DFT results

compound  space group  functional  Mg–S nearest-neighbor distance [Å]  Sc–S nearest-neighbor distance [Å]  Y–S nearest-neighbor distance [Å]
yttrium magnesium scandium sulfide (Y3MgSc3S8)  R-3m  DFT-r2SCAN  2.61  2.62  2.73